Computed values

WMoPd4 in P4/mmm by r2SCAN meta-GGA => mean atomic volume 15.0 Å³ per atom
InGaNAs(11-20) surface in R3m, film 5.6 angstroms in thickness by DFT-LDA => electron affinity χ 4.78 eV
Sr2SiGeS6 in Fm-3m by MS2 => density of states N(E) averaged over approximately EF ± 0.4 eV 0.473 states/eV per atom
stannite-type copper zinc germanium sulfide, Ga incorporated on the Cu sublattice (GaCu), site fraction 1/10 by GAM => computed maximum gap around the Fermi energy 0.464 eV, computed energy of the lowest unoccupied state relative to the highest occupied state 0.000 eV; vs experiment: undoped Cu2ZnGeS4 (stannite, I-42m): band gap = 2.25 eV (300 K, direct)
Zr2ZnAl, (010) film, about 8 Å thick (on the ordered crystal's own axes), with Sn for the outermost Al by DFT (PBEsol) => density of states N(E) averaged over approximately EF ± 0.2 eV 1.200 states/eV per atom
SrAuBi in P-6m2 by DFT (PBEsol) => density of states N(E) averaged over approximately EF ± 0.2 eV 0.311 states/eV per atom, mean carrier speed at the Fermi energy 4.009 10⁵ m/s
CoNi3 in P-6m2 by r2SCAN meta-GGA (remark: doubtful: it includes the strain energy of another functional's geometry) => E_f 0.01 eV/atom
VCr3(001) surface in Cmcm, film 4.0 angstroms in thickness by optPBE-vdW => computed energy band gap 0.00 eV
MgPb3Sn2Se6 in P3m1 by MS2 => computed energy of the lowest unoccupied state relative to the highest occupied state 0.028 eV
SrSb2Se4 in Fdd2, neutral antisite Sb on the Sr sublattice (SbSr), 28-site supercell, all Δμ = 0 relative to the elemental phases by DFT (PBEsol) => E_f 4.32 eV
Rh7Ni in Fm-3m, Cu substituting for Ni, 1 in 4 by r2SCAN meta-GGA (remark: doubtful) => substitution energy 0.19 eV
MgH2OCl2(001) surface in Pnma, film 11.3 angstroms in thickness by HSE12 => computed minimum direct band gap 4.167 eV
Hf5Rh4Cu(110) surface in P4/mmm, film 6.9 angstroms in thickness by HISS => electron work function 4.18 eV
Ba2AgO3 in Immm, Cl incorporated on the O sublattice (ClO) (next to 2 Ag), site fraction 1/15 by MACE-MPA-0 (machine-learned potential) => substitution energy 0.73 eV
SrIn2P2(11-20) surface in R-3m, film 6.1 angstroms in thickness by HSE06 hybrid DFT => VBM depth below vacuum 3.82 eV
YSc2InN in P4/mmm by r²SCAN+SOC => density of states N(E) averaged over approximately EF ± 0.4 eV 0.472 states/eV per atom
alpha-Bi2SeO5 in Aem2, neutral Se vacancy, 32-atom cell, from the pure elements by PET-OMat-S+D3(BJ) (machine-learned potential) => E_f 6.25 eV
Li2InAlSe4 in I-42m, neutral Cu interstitial, 40-atom cell, from the pure elements by r²SCAN+rVV10 => E_f 1.90 eV
Y5Ni2Te in Fmmm by SOGGA => density of states N(E) averaged over approximately EF ± 0.4 eV 1.007 states/eV per atom
HfZrAg in I4mm, Ti incorporated on the Zr sublattice (TiZr), site fraction 1/9 by HSE06 hybrid DFT => substitution energy 0.33 eV
In2GaAlS6(010) surface in C2/c, film 7.8 angstroms in thickness by r2SCAN meta-GGA => VBM depth below vacuum 6.22 eV
CaGe2O5 in Pbam, Au incorporated on the Ge sublattice (AuGe) (6-fold site), site fraction 1/8 by DFT (PBEsol) => substitution energy 6.26 eV
TlCrO2Cl2 in Pmm2, sheet, 2 layers by r²SCAN+rVV10 => cleavage energy 0.27 J/m2
Sc4FeGa in C2/c, (001) surface, 10.6 Å film by DFT-LDA => electron work function 3.33 eV
Ga2S3, Zn substituting for Ga (6-fold site) in a sheet, 1 in 16 by r2SCAN meta-GGA (remark: doubtful) => total spin moment per cell 0.334 μB, largest local spin magnetic moment μ_spin 0.062 μB
V6Pb2O in P-3m1 by r²SCAN-L => density of states N(E) averaged over approximately EF ± 0.4 eV 0.729 states/eV per atom
NbSnPt2S8 in C2/m, neutral antisite Pt on the S sublattice (PtS) (site 2 of 4), 24 atoms per supercell by rVV10 (remark: doubtful: the average over energy may be far from the value at the Fermi level itself, and can even change the other way) => density of states N(E) averaged over approximately EF ± 0.4 eV 0.231 states/eV per atom
La2Ag2O5 in C2/m, Zn incorporated on the Ag sublattice (ZnAg), site fraction 1/8 by r2SCAN meta-GGA => density of states N(E) averaged over approximately EF ± 0.4 eV 0.174 states/eV per atom
Ti3Rh3Pt3Cu2Pd in P-1 by r2SCAN meta-GGA => computed energy band gap 0.00 eV
Li4SrAs2 in R-3m, (11-20) surface, 8.7 Å film by DFT-LDA => surface energy σ 0.88 J/m2
Ba2NiZn(11-20) surface in R3m, film 6.5 angstroms in thickness by r²SCAN+rVV10 => surface energy σ 0.61 J/m2
WAlO4 in Cmmm, Cd substituting for W, 1 in 4 by DFT (PBEsol) => density of states N(E) averaged over approximately EF ± 0.4 eV 0.007 states/eV per atom